Calculated properties

When the Ge_Si–N_O center in quartz (SiO2) (P3221, #154) (charge +1, spin 1, about C1 symmetry, nucleus: O with 1 Si at 1.63 Å and 1 Ge at 1.70 Å, 2.89 Å from the atom with the most spin) is calculated with HSE06 hybrid DFT, the isotropic ¹⁷O hyperfine coupling a is 0.30 MHz, the axial ¹⁷O hyperfine coupling b (A∥ = a + 2b) is -1.96 MHz, the quadrupole coupling eQVzz/h of ¹⁷O is -7.18 MHz, the field-gradient asymmetry η is 0.38, the net spin on the atom (in its Voronoi cell) is 0.021 electrons and the net p spin on the atom (in its PAW sphere) is 0.019 electrons.
We ran RPBE + harmonic transition-state theory on rescaled rev-vdW-DF2 geometries and vibrations on inward diffusion of O at the Rh(100) surface (the most weakly bound atom of an adsorbed layer of 10.4 O atoms/nm² (6 per cell), with the others left on the surface, from its most stable site up to 2.15 Å deep to that 2.15 to 4.3 Å deep) (remark: not checked against measurements; the layer reconstructs the surface, and other reconstructions may be lower) and found that its log10 of the rate constant in s⁻¹ (200 °C) is -11.4, its log10 of the rate constant in s⁻¹ (300 °C) is -7.1 and its log10 of the rate constant in s⁻¹ (400 °C) is -4.1.